Simulation summary

We ran r2SCAN meta-GGA on Rh4SnZn2Zr (P4/mmm) and found that its real part of the dielectric function at 633 nm is 14 and its imaginary part of the dielectric function at 633 nm is 23.
When V4MnRu3 (P4/mmm) is calculated with r2SCAN meta-GGA, the real part of the dielectric function at 633 nm is 7.0 and the imaginary part of the dielectric function at 633 nm is 31.
We ran r2SCAN meta-GGA on Ni3Zn (Cmmm) and found that its real part of the dielectric function at 633 nm is -11 and its imaginary part of the dielectric function at 633 nm is 19.
When IrLaP2Ru (I-4m2) is calculated with r2SCAN meta-GGA, the real part of the dielectric function at 633 nm is 7.9 and the imaginary part of the dielectric function at 633 nm is 16.
When Ba3Zn2In3 (Cmcm) is calculated with r2SCAN meta-GGA, the real part of the dielectric function at 633 nm is 0.06 and the imaginary part of the dielectric function at 633 nm is 14.
We ran r2SCAN+rVV10 on AsSe2Sn3 (C2/c) and found that its real part of the dielectric function at 633 nm is 14 and its imaginary part of the dielectric function at 633 nm is 51.
We ran r2SCAN meta-GGA on Al12Pd7Sr2 (P-6) and found that its real part of the dielectric function at 633 nm is -3.4 and its imaginary part of the dielectric function at 633 nm is 18.
When FeB-type titanium monoboride is calculated with r2SCAN meta-GGA, the real part of the dielectric function at 633 nm is 7.0 and the imaginary part of the dielectric function at 633 nm is 18.